Calculated properties

compound  space group  method  result
Sc3IrSi3  Pnma  r2SCAN  mean atomic volume 17 Å³/atom
GaCuMn  P6₃/mmc  Meep, on r²SCAN+rVV10  wire-grid polarizer extinction ratio at 365 nm 32.0 dB; wire-grid transmittance T at λ = 365 nm 67 %